DFT results

Crystal, Space group, System, Functional, Remark, Work function φ [eV]
Sc2NiIn2Sn4, Cmmm, "(100) surface, 6.3 Å film", HISS, -, 4.18
Ru2CoNi, P-6m2, "(11-20) surface plane, 3.9 Å film", hybrid DFT (HSE06), doubtful, 4.18
Zr2TaSnSe8, -, "neutral tantalum antisite on the zirconium site (site 1 of 2) in a sheet, 36-atom cell", MS-B86bl, -, 5.27
Ni2Zn2Ge, P-3m1, "(10-10) surface plane, 13.6 Å film", DFT (r2SCAN), -, 4.42
NbCo6Al5, Cmmm, "(010) surface, 12.2 Å film", hybrid DFT (HSE06), doubtful, 4.64
LiPdH, P4/mmm, "(110) surface plane, 21.4 Å film", DFT (r2SCAN), -, 3.32
YbFeGe, C2/m, "(010) surface plane, 4.1 Å film", DFT-PBEsol, -, 3.58
LaZn2In, -, "(001)-oriented slab, about 8 Å thick (on the ordered crystal's own axes), with Al for the outermost In", vdW-DF2, -, 2.98
MgPd8, I4/mmm, "(110) surface plane, 11.7 Å film", SCAN+rVV10, -, 5.08
CsF2, -, "(001) film, about 11 Å thick", hybrid DFT (HSE06), -, 7.58
VCr7, I4/mmm, "(100) surface, 8.0 Å film", DFT (r2SCAN), -, 4.89
Mn3Sb2, R-3m, "(10-11) surface, 17.9 Å film", DFT-PBEsol, doubtful, 4.49
HoNi2B2C (holmium nickel borocarbide), I4/mmm, "(100) surface plane, 5.2 Å film", DFT-PBEsol, -, 4.06
SrAu2Al2, P4/nmm, "(100) surface, 6.7 Å film", hybrid DFT (HSE06), -, 3.52
eta-AuSn4, Ccce, "(010) surface plane, 5.9 Å film", SOGGA, -, 3.72
TaRh3, -, "(0001) film, about 11 Å thick, with Co for the outermost Rh", hybrid DFT (HSE06), -, 4.88
VMn5Ga4, P4/mmm, "(110) surface plane, 8.0 Å film", DFT (LDA), doubtful, 4.79
Co3Cu, -, "(11-20)-oriented slab, about 7 Å thick ({110} on the underlying cubic axes), with Pd for the outermost Cu", DFT-PBEsol, -, 4.54
In2Se (indium(I) selenide), P-3m1, "(10-11) surface plane, 8.9 Å film", DFT-PBEsol, -, 3.86
WSi, P4/nmm, "(100) surface, 11.0 Å film", DFT (LDA), -, 4.64
TiNiSi-type LaPdSn, -, "(001) surface plane, 15.8 Å film", r2SCAN+SOC, -, 3.00
ZrNiSi, P4/nmm, "(001) surface, 6.3 Å film", TM, -, 3.02
LaYIrGa, -, "(010) film, about 10 Å thick (on the ordered crystal's own axes), with In for the outermost Ga", hybrid DFT (HSE06), -, 2.93
Fe4Co3Pd, I4/mmm, "(100) surface plane, 9.6 Å film", hybrid DFT (HSE06), -, 4.54